DFT results

Rh (space group Fm-3m), cleavage through a sheet of Cr on Rh sites in the (111) plane, 4.0 Cr per nm² or 1 per 4 primitive cells of the plane, neutral cell, cut between atomic planes 2.19 Å apart, with Cr on the relaxed surface after cleaving; DFT (r2SCAN) (remark: r2SCAN probably overstates the clean faces' magnetism); work function (of the face with Cr) 4.92 eV
Ti (space group P6_3/mmc, hexagonal), (0 1 -1 11) free surface, unreconstructed (0001) vicinal; DFT (PBEsol) (remark: not checked against measurements); work function 4.15 eV